Simulation summary

Compound  Symmetry  experiment  Method  Remark  E_form [eV/atom]
Cd2Hg2SeS3  C2  -  vdW-DF3-opt2  -  -0.41
YInGaAlSb₄  Pm  -  HSE06  doubtful: it includes the strain energy of another functional's geometry  -0.33
CaAuO₂  C2/m  -  PBEsol  -  -1.63
AgIrS₂  R3̄m  -  LDA  -  -0.22
RbGeO₆I  P312  -  WC  -  -1.01
AgCu₂AsTe₄  I4̄2m  -  PBEsol  -  0.02
Be₂SnSiP₄  I4̄  -  LDA  doubtful: it includes the strain energy of another functional's geometry  -0.30
CoCN2  P63/mmc  -  RPA@r2SCAN  -  0.38
TiNiCuAl  F-43m  -  vdW-DF-C09  -  -0.50
Pt₂FePd₅  I4/mmm  -  PET-OMat-S (machine-learned potential)  -  -0.08
Sc₂C  Fd3̄m  -  MS-PBEl  -  -0.52
PdNiGeSi  Pmc21  -  SevenNet-0 (machine-learned potential)  doubtful: it relaxed to a cell whose proportions differ from the given one's by over 8%  -0.45
Y₃ScO  Pm3̄m  -  LDA  -  -1.30
Cs2Pt3Se4  Fmmm  -  SevenNet-l3i5 (machine-learned potential)  -  -0.72
Ag₂ZrCl₆  R3̄  -  r2SCAN  -  -1.46
PbMn₂I₆  C2/m  -  r2SCAN+rVV10  -  -1.05
Sc3HfAl8  P3m1  -  PBEsol  -  -0.47
Ag₅ScF₈  C2/m  -  PBEsol  -  -1.71
Ta2VB4  Immm  -  r2SCAN  -  -0.79
Ba₄SnP  P4/mmm  -  PET-MAD-S 1.6 (machine-learned potential)  -  -0.89
Mn₃Si  Pm3̄n  Mn3Si (Fm-3m): formation enthalpy = -136.8 kJ/mol  LDA  doubtful  -0.34
SnZr₃SSe₇  P3m1  -  rVV10  -  -1.11
ZrMoSe₃Te  P3m1  -  rSCAN  doubtful: it includes the strain energy of another functional's geometry  -0.84
ZnIn₂SiO₆  R3  -  LDA  doubtful: it includes the strain energy of another functional's geometry  -2.14
Mg₃CdZn₄Te₈  P3m1  -  HSE06  doubtful: it includes the strain energy of another functional's geometry  -0.75
MnNi₃Ga₂  P3̄m1  -  AM05  doubtful: it includes the strain energy of another functional's geometry  -0.35
Cs₂RbKCl₃F  Pm  -  PBEsol+D3(BJ)  -  -2.41
B₃P₂Sb  P3m1  -  HSE06  -  -0.07
Sn3PbSi2  Imm2  -  r2SCAN+rVV10  -  0.21
VSi4C5  P3m1  -  PET-OMat-S (machine-learned potential)  -  -0.12
Cu₂TaNbO₆  C2/m  -  PBEsol  -  -2.04
Nb3Co2In3  P-62m  -  PET-OMat-S (machine-learned potential)  -  -0.01